Formula, Space group, Theory, Remark, Alloy formation enthalpy from the Cm parent compounds MgZn2Se2Te and MgCd2Se2Te [meV/atom]
MgZnCdSe2Te, P1, HSE06, doubtful: it includes the strain energy of another functional's geometry, 2.048
CdZn3Mg2Se4Te2, P1, optB88-vdW, doubtful: it includes the strain energy of another functional's geometry, 0.182